DFT results

[PBEsol+DMFT] Co2NiAl (P4/mmm), -2% uniaxial deformation along [110]: maximum PM-phase persistent d-shell moment = 0.803 μB, highest instantaneous on-site magnetic moment of the d electrons = 1.573 μB, quasiparticle mass renormalisation = 2.216
[r²SCAN+rVV10] SnSc2Te4 (R-3m): crystallographic density D_x = 5.550 g/cm³, mean nearest-neighbour distance = 2.952 Å, unit-cell edge length a = 4.223 Å, cell parameter along the c axis = 41.79 Å, Sc-site bond length averaged over the 6 nearest neighbours = 2.960 Å
[r²SCAN+D4] Mg2TeS (Cm) (remark: doubtful: it includes the strain energy of another functional's geometry): ΔE_mix vs. F-43m MgTe and F-43m MgS = 34.44 meV per atom
[SCAN] CrW3Sb8 (P422) (remark: not the ground state; doubtful: it includes the strain energy of another functional's geometry): ΔE_mix vs. I4/mcm CrSb2 and I4/mcm WSb2 = -7.882 meV per atom
[GFN1-xTB (tight binding)] GeSiC (P3m1), under 6 GPa: atomic volume = 14.6 Å3/atom
[r²SCAN] Pd3In (Pm-3m), (111) in-plane biaxial strain of +0.75%: lowest ω_opt(Γ) (< 0 if imaginary) = 115.4 cm-1
[AM05] ZnHgTi2O6 (R3): calculated smallest direct gap = 2.479 eV
[PET-OMAD-S (machine-learned potential)] CsInTe2 (C2): bulk modulus B = 9 GPa
[r²SCAN+rVV10] Sc3Pd2Cu (P4/mmm) (remark: doubtful: it includes the strain energy of another functional's geometry): enthalpy of formation = -0.71 eV per atom
[r²SCAN] MgSrNF (R3m): atomic volume = 18.0 Å3/atom
[GGA-PBEsol] CeCo2P2 (I4/mmm): spin polarization ratio near the Fermi energy = -15.33 %, largest atomic spin magnetic moment = 0.658 μB
[TM] AuZn2Al (I-4m2), with the lattice vectors of CuZn2Al: density of states within about 0.2 eV of the Fermi energy = 0.332 states/eV per atom, mean carrier speed at the Fermi energy = 8.884 10⁵ m/s
[HSE06] Mg6GaSn (P4/mmm) (remark: without LO-TO splitting): highest Γ-point phonon frequency = 256 cm-1
[GGA-PBEsol] AuAl3P4 (P3m1): enthalpy of formation = -0.32 eV per atom
[r²SCAN+D3(BJ)] AgZnGa6 (P4/mmm): density of states within about 0.2 eV of the Fermi energy = 0.318 states/eV per atom
[r²SCAN] monoclinic aluminum orthoniobate (remark: without LO-TO splitting): highest Γ-point phonon frequency = 935 cm-1
[PBEsol+SOC] Mn3Sn2Al (Cmmm) (remark: not the ground state): density of states within about 0.2 eV of the Fermi energy = 0.741 states/eV per atom, largest atomic spin magnetic moment = 3.213 μB, maximum magnitude of the site-projected orbital moment = 0.032 μB
[MS0] Pb3Hf2SnO9 (P3m1) (remark: doubtful: it includes the strain energy of another functional's geometry): enthalpy of formation = -2.29 eV per atom
[r²SCAN] BC8 elemental silicon, (001) in-plane biaxial strain of -1%: ΔE vs. the undeformed cell = 2.615 meV per atom, average in-plane stress (tensile positive) = -2.333 GPa
[GGA-PBEsol] TaNbRu4Rh2 (P4/mmm): atomic volume = 14.3 Å3/atom
[HSE06] InGa3AlP5 (Cm) (remark: doubtful: it includes the strain energy of another functional's geometry): ΔE_mix vs. Imm2 Ga4AlP5 and Imm2 In4AlP5 = 11.13 meV per atom
[r²SCAN+D3(BJ)] rocksalt aluminium nitride: calculated bandgap energy = 5.52 eV [experimental value: AlN (wurtzite, P63mc): band gap 5.9 eV (300 K)]
[r²SCAN+D3(BJ)+SOC] CaZnSi2 (R-3m) (remark: doubtful): density of states within about 0.2 eV of the Fermi energy = 0.359 states/eV per atom
[GGA-PBEsol] TiVB4 (P6/mmm), superlattice with 1/1 periodicity: total EPC strength λ = 0.277, electronic mean free path at T = 300 K = 13.12 nm
[GGA-PBEsol] Ag2ZnSiSe3S (Pmn2_1): bulk modulus B = 62 GPa
[GGA-PBEsol] B5PAs2Sb2 (Imm2) (remark: doubtful: the gap is so narrow that the bands may be inverted): hole conductivity effective mass (directional harmonic mean) = 0.232 m_e
[LDA] Ga3AlAs4 (Amm2): enthalpy of formation = -0.35 eV per atom
[r²SCAN] hafnium(II) oxide (P-62m): maximum zone-centre phonon frequency ω_max of the modelled cell = 558.7 cm-1
[r²SCAN] bismuth orthoniobate (C2/c): hole conductivity effective mass (directional harmonic mean) = 0.753 m_e
[LDA] CaF2-type platinum dialuminide, -2.4% uniaxial deformation along [001]: lowest ω_opt(Γ) (< 0 if imaginary) = 244.3 cm-1
[GGA-PBEsol] MgCdGe2As4 (I-4), +2% uniaxial strain along [100]: lowest ω_opt(Γ) (< 0 if imaginary) = 50.01 cm-1
[r²SCAN+D3(BJ)] CS2 (Cmce): atomic volume = 25.7 Å3/atom